According to GGA-PBEsol, Sn2GeSi3N8 (Pm) (-1% biaxial strain in the (001) plane) has an electron band mass of 0.34 m_e. According to LAK, monoclinic Y$_2$Al$_3$B$_3$N$_8$ (Pm, No. 6) (remark: doubtful) has an electron band mass of 0.48 m_e. At the GGA-PBEsol level, delafossite CuInO$_2$ (R$\bar{3}$m, No. 166) (biaxially strained by -1% in the (10$\bar{1}$0) plane) shows an electron band mass of 0.51 m_e. At the GGA-PBEsol level, monoclinic ordered Hf$_{0.5}$Ti$_{0.5}$GeO$_4$ (Pm, No. 6) (uniaxially strained by +2.4% along [010]) (remark: doubtful) shows an electron band mass of 5.09 m_e. At the GGA-PBEsol level, orthorhombic TiSiO$_4$ (Cmmm, No. 65) (under 5 GPa) shows an electron band mass of 0.82 m_e. According to LDA+U, hexagonal ordered Cd$_{0.5}$Zn$_{0.5}$Se (P6$_3$mc, No. 186) has an electron band mass of 0.06 m_e. According to GGA-PBEsol, monoclinic MgAlSe$_2$I (P2/m, No. 10) has an electron band mass of 0.16 m_e. At the mBJ level, tetragonal LaScNb$_2$O$_8$ (I$\bar{4}$, No. 82) (uniaxially strained by -3% along [001]) shows an electron band mass of 4.45 m_e. At the GGA-PBEsol level, GeSi5C6 (P3m1) (on the lattice of SnSi5C6) shows an electron band mass of 0.44 m_e. According to PBE+D3(BJ), a freestanding sheet of GaTe (both in-plane lattice constants changed by +1.5%) has an electron band mass of 0.28 m_e. According to GGA-PBEsol, double perovskite Sr$_2$NiMoO$_6$ (I4/m, No. 87) (uniaxially strained by +2% along [100]) (remark: doubtful) has an electron band mass of 0.65 m_e. At the GGA-PBE level, TaSbO5 (I4mm) shows an electron band mass of 0.98 m_e. At the GGA-PBEsol level, trigonal MgZnPI (P3m1, No. 156) shows an electron band mass of 0.19 m_e. At the GGA-PBEsol level, monoclinic ordered In$_{0.8}$Ga$_{0.2}$P$_{0.8}$As$_{0.2}$ (Cm, No. 8) (biaxially strained by -2% in the (001) plane) shows an electron band mass of 0.05 m_e. According to GGA-PBEsol, orthorhombic Li$_2$HSCl (Imma, No. 74) has an electron band mass of 0.59 m_e. According to GGA-PBE, monoclinic PbIn$_2$O$_4$ (Cc, No. 9) (remark: doubtful) has an electron band mass of 0.95 m_e.